formula, system, functional, remark, mean bond length of In [Å], shortest bond of In [Å], effective coordination number of In, largest displacement of In from its ideal site [Å], largest displacement of O from its ideal site [Å]
"CaTiO3 (perovskite, 8 f.u.) with 1 In-for-Ti and 1 Ta-for-Ti substitutions", "energetically preferred among sampled configurations, mechanically free, P1 structure", r2SCAN+rVV10, not checked against measurements, 2.110, 2.104, 6, 0.01, 0.62